HSE06@PBE gives Sn<sub>2</sub>Ba<sub>3</sub> (space group P4<sub>3</sub>2<sub>1</sub>2, tetragonal) a theoretical direct band gap of 1.002 eV.

DFT (PBEsol) gives Li<sub>5</sub>Cl<sub>4</sub>Br (space group I4/mmm, tetragonal) (under 16 GPa) a theoretical direct band gap of 6.057 eV.